DFT results

formula, system, method, remark, initial-state O 1s core-level binding energy shift relative to the O average in the defect-free film [eV], initial-state O 1s core-level binding energy shift relative to the same atom in the defect-free structure [eV]
InGaZnO4 with an amorphous structure, "O atom (bonded to 1 In and 2 Ga; 1.79 Å from the defect) at interstitial H (charge +1; as a hydroxyl; nearest metals In at 2.4 Å, Zn at 2.5 Å, Zn at 2.6 Å, In at 2.6 Å and Ga at 2.7 Å)", r²SCAN, "not checked against measurements; a learned potential made the glass; without the cell's charged background, about 0.2 eV higher per unit of positive charge; with the core hole its sign may differ", 0.41, 0.40